Formula & Symmetry & System & Functional & Remark & Result \\
\hline
LiBSe2 & #122 & - & DFT (r2SCAN) & - & shear modulus 32 GPa; tensile modulus 81 GPa \\
AlPtZrLi & #216 & - & DFT (r2SCAN) & - & magnetic moment per atom 0.00 μB per atom \\
CdTlIBr2 & #140 & - & hybrid DFT (HSE06) & - & calculated minimum direct energy gap 2.33 eV \\
AlCr3C & #221 & spin-unpolarized & DFT (r2SCAN) & - & crystal density 5.76 g/cm³; cohesion energy 4.19 eV atom⁻¹; DOS(E_F) 0.85 per eV per atom \\
AgSrH3 & #221 & - & DFT (r2SCAN) & - & E_form -0.28 eV atom⁻¹ \\
SnPbBa2O6 & #225 & - & hybrid DFT (HSE06) & - & calculated minimum direct energy gap 0.88 eV \\
Li13Sb3Te2 & C2/m & - & r2SCAN+rVV10 & - & E_form -0.86 eV atom⁻¹ \\
Ni14Mn3Lu2 & #166 & - & DFT (r2SCAN) & - & highest magnetic moment on any atom 3.28 μ_B; net magnetization 0.85 T; magnitude of the spin polarisation of the Fermi-level density of states 60 %; lowest energy among non-FM spin configurations, referenced to FM 24 meV per magnetic atom \\
BiLi3 & #160 & - & DFT (PBE) & - & V/N 20.6 Å³ per atom \\
Li8Sb2O9 & P-1 & - & DFT (r2SCAN) & - & V/N 10.0 Å³ per atom \\
EuLi2O2 & #164 & - & DFT (PBE) & - & calculated band gap 0.00 eV \\
Au3Rb3Sb2 & #166 & - & HSE06 with spin-orbit coupling & - & E_g,dir − E_g (HSE06+SOC) 0.11 eV; SOC-induced band gap narrowing (HSE06) 0.07 eV \\
Ta2Ho3B10 & #191 & - & DFT (PBE) & - & crystal density 10.10 g/cm³; energy above the lowest-energy combination of other phases -66 meV/atom; DOS(E_F) 0.15 per eV per atom \\
Ag2CdC4N4 & #10 & - & DFT (r2SCAN) & - & magnetic moment per atom 0.00 μB per atom \\
EuAgSeF & #129 & - & DFT (r2SCAN) & - & E_form -2.20 eV atom⁻¹ \\
AgMgTm & #189 & - & DFT (PBE) & - & bulk modulus 60 GPa \\
V3NbO6 & #4 & - & r2SCAN+U & - & V/N 10.8 Å³ per atom \\
AgAuSe3 & C2/c & - & r2SCAN+rVV10 & the crystal is unstable & exothermicity of the O2 uptake reaction 3.11 eV per molecule \\
GaFe2CrGe2 & #65 & - & DFT (r2SCAN) & - & lowest energy among non-FM spin configurations, referenced to FM 13 meV per magnetic atom \\
CuFeO5P & #15 & - & DFT (PBEsol) & - & magnetic moment per atom 0.00 μB per atom \\
MgBaGeSe4 & #40 & - & r2SCAN+rVV10 & - & V/N 29.4 Å³ per atom \\
MnSr2Li3N4 & #15 & - & DFT (r2SCAN) & - & magnetic moment per atom 0.00 μB per atom \\
CsMoCl4 & C2/m & - & r2SCAN+U+rVV10 & - & calculated minimum direct energy gap 2.30 eV \\
RaBaPb & Pm & - & r2SCAN+rVV10 & - & shear modulus 10 GPa; tensile modulus 26 GPa \\